Simulation summary

At the EAM (force field) level, MoAl3 (P63/mmc) shows a bulk modulus of 67 GPa.

According to MACE-MPA-0 (machine-learned potential), WFeRu6 (P4/mmm, tetragonal) (remark: not the ground state) has a bulk modulus of 285 GPa.